Simulation summary

With r2SCAN+rVV10, we obtain for tetragonal LiReO2F4 (space group P-421m) an exfoliation energy per unit area of 18.8 meV/Å^2, an E_exfoliation of 25 meV atom⁻¹ and a monolayer IP of 9.44 eV.
Calculations on monoclinic NiSnSe4 (space group C2/m) with r2SCAN+rVV10 yield an exfoliation energy per unit area of 26.6 meV/Å^2, an E_exfoliation of 104 meV atom⁻¹, a monolayer IP of 5.69 eV and a monolayer electron affinity of 5.40 eV.
With r2SCAN+rVV10, we obtain for orthorhombic PbSnIBr3 (space group Cmcm) an exfoliation energy per unit area of 8.5 meV/Å^2, an E_exfoliation of 38 meV atom⁻¹ and an interlayer binding energy for an energetically more favourable stacking of 11.1 meV/Å^2.
With r2SCAN+rVV10, we obtain for TaWSeS3 (space group Pm) an exfoliation energy per unit area of 23.9 meV/Å^2, an E_exfoliation of 75 meV atom⁻¹, an interlayer binding energy for an energetically more favourable stacking of 24.3 meV/Å^2, a monolayer density of states at the Fermi level of 0.35 per eV per atom and an electrostatic potential step across the monolayer of 0.27 eV.
With r2SCAN+U+rVV10, we obtain for trigonal VCl2 (vanadium dichloride) (space group P-3m1) an exfoliation energy per unit area of 13.5 meV/Å^2, an E_exfoliation of 50 meV atom⁻¹, a monolayer IP of 6.01 eV and a monolayer electron affinity of 2.71 eV.
Calculations on Y2GeCl2 (space group R-3m) with r2SCAN+rVV10 yield an exfoliation energy per unit area of 12.6 meV/Å^2, an E_exfoliation of 36 meV atom⁻¹, an interlayer binding energy for an energetically more favourable stacking of 13.3 meV/Å^2 and a monolayer IP of 4.42 eV.
With r2SCAN+rVV10, we obtain for trigonal SbP2O6F2 (space group P-3) an exfoliation energy per unit area of 12.8 meV/Å^2, an E_exfoliation of 26 meV atom⁻¹ and a monolayer IP of 6.13 eV.
With r2SCAN+rVV10, we obtain for trigonal Ta3SeCl7 (space group P3m1) an exfoliation energy per unit area of 14.5 meV/Å^2, an E_exfoliation of 53 meV atom⁻¹, an electrostatic potential step across the monolayer of 0.71 eV, a geometric thickness of one layer (without vdW radii) of 3.51 Å and a layer strain upon isolation from the bulk of 0.0 %.
Calculations on La2Te4SeS (space group Amm2) with r2SCAN+rVV10 yield an exfoliation energy per unit area of 23.8 meV/Å^2, an E_exfoliation of 55 meV atom⁻¹, a monolayer density of states at the Fermi level of 0.16 per eV per atom, a Φ_monolayer of 4.94 eV and a geometric thickness of one layer (without vdW radii) of 8.98 Å.
With r2SCAN+rVV10, we obtain for monoclinic Co3IrTe8 (space group C2/m) an exfoliation energy per unit area of 39.9 meV/Å^2, an E_exfoliation of 166 meV atom⁻¹, a Φ_monolayer of 5.16 eV, a geometric thickness of one layer (without vdW radii) of 2.98 Å and a center-to-center distance between adjacent layers in the bulk of 5.53 Å.
With r2SCAN+rVV10, we obtain for trigonal LaNiI (space group P-3m1) an exfoliation energy per unit area of 14.9 meV/Å^2, an E_exfoliation of 38 meV atom⁻¹ and a monolayer IP of 4.70 eV.
With r2SCAN+rVV10, we obtain for tetragonal CaRhB (space group P4/nmm) an exfoliation energy per unit area of 69.1 meV/Å^2, an E_exfoliation of 169 meV atom⁻¹, a monolayer density of states at the Fermi level of 0.24 per eV per atom, a VB–CB overlap (monolayer) of 0.30 eV and a Φ_monolayer of 3.20 eV.
Calculations on rhombohedral TlSbO3 (space group R-3) with r2SCAN+rVV10 yield an exfoliation energy per unit area of 17.1 meV/Å^2, an E_exfoliation of 42 meV atom⁻¹ and a monolayer IP of 5.97 eV.
Calculations on monoclinic BiScIn2S6 (space group P21/m) with r2SCAN+rVV10 yield an exfoliation energy per unit area of 60.5 meV/Å^2, an E_exfoliation of 148 meV atom⁻¹ and an E_exf (unrelaxed layer) of 95.1 meV/Å^2.
Calculations on tetragonal VRuBi (space group P4/nmm) with r2SCAN+rVV10 yield an exfoliation energy per unit area of 34.8 meV/Å^2, an E_exfoliation of 55 meV atom⁻¹, a monolayer density of states at the Fermi level of 0.59 per eV per atom, a Φ_monolayer of 3.53 eV and a geometric thickness of one layer (without vdW radii) of 8.10 Å.
With r2SCAN+rVV10, we obtain for YBiCl6 (space group C2) an exfoliation energy per unit area of 9.6 meV/Å^2, an E_exfoliation of 49 meV atom⁻¹ and a monolayer IP of 8.08 eV.
With r2SCAN+rVV10, we obtain for trigonal V2CSe2 (space group P-3m1) an exfoliation energy per unit area of 25.8 meV/Å^2, an E_exfoliation of 43 meV atom⁻¹, a monolayer density of states at the Fermi level of 0.20 per eV per atom, a VB–CB overlap (monolayer) of 0.34 eV and a Φ_monolayer of 5.14 eV.
Calculations on orthorhombic ordered SnSe1.5S0.5 (space group Pmn21) with r2SCAN+rVV10 yield an exfoliation energy per unit area of 16.6 meV/Å^2, an E_exfoliation of 68 meV atom⁻¹ and an electrostatic potential step across the monolayer of 0.13 eV.
Calculations on monoclinic BiPaS4 (space group C2/m) with r2SCAN+rVV10 yield an exfoliation energy per unit area of 15.1 meV/Å^2, an E_exfoliation of 71 meV atom⁻¹ and an interlayer binding energy for an energetically more favourable stacking of 15.4 meV/Å^2.
With r2SCAN+rVV10, we obtain for monoclinic MnGaSe3 (space group C2/m) an exfoliation energy per unit area of 20.1 meV/Å^2, an E_exfoliation of 48 meV atom⁻¹, a monolayer IP of 6.49 eV and a monolayer electron affinity of 5.85 eV.
Calculations on monoclinic Mg(H2PO4)2·2H2O (space group P21/c) with r2SCAN+rVV10 yield an exfoliation energy per unit area of 32.3 meV/Å^2, an E_exfoliation of 65 meV atom⁻¹, an E_exf (unrelaxed layer) of 63.6 meV/Å^2 and a monolayer IP of 7.28 eV.
With r2SCAN+rVV10, we obtain for monoclinic C2H6Ag2N12 (space group C2/c) an exfoliation energy per unit area of 26.0 meV/Å^2, an E_exfoliation of 29 meV atom⁻¹, a monolayer IP of 4.76 eV and a monolayer electron affinity of 3.75 eV.
Calculations on rhombohedral Mn3VSe8 (space group R-3m) with r2SCAN+rVV10 yield an exfoliation energy per unit area of 20.5 meV/Å^2, an E_exfoliation of 73 meV atom⁻¹, an interlayer binding energy for an energetically more favourable stacking of 22.3 meV/Å^2, a monolayer density of states at the Fermi level of 0.18 per eV per atom and a VB–CB overlap (monolayer) of 0.08 eV.
Calculations on rhombohedral Sr2NiGa (space group R3m) with r2SCAN+rVV10 yield an exfoliation energy per unit area of 43.4 meV/Å^2, an E_exfoliation of 167 meV atom⁻¹, a monolayer density of states at the Fermi level of 0.90 per eV per atom, a Φ_monolayer of 2.84 eV and a net magnetic moment of the monolayer of 0.39 μB per formula unit.